Computed values

At the AM05 level, a neutral missing Cd atom in CsNiCl3-type CsCdBr3 (30-atom cell, from the pure elements) (remark: doubtful: it includes the strain energy of another functional's geometry) shows a defect formation enthalpy ΔHf of 4.2 eV.
According to r²SCAN+SOC, a neutral Ir vacancy in ZrTa2Ir2Ga2 [R-3m] (28-atom cell, from the pure elements) has a defect formation enthalpy ΔHf of 4.9 eV.
At the r²SCAN+rVV10 level, a neutral Zr antisite on the La site in La2ZrPd9 [#123] (24-atom cell, from the pure elements) (remark: doubtful: it includes the strain energy of another functional's geometry) shows a defect formation enthalpy ΔHf of 0.2 eV.
According to LDA, a neutral As antisite on the Bi site in Bi2AsSe [#166] (28-atom cell, from the pure elements) has a defect formation enthalpy ΔHf of 0.4 eV.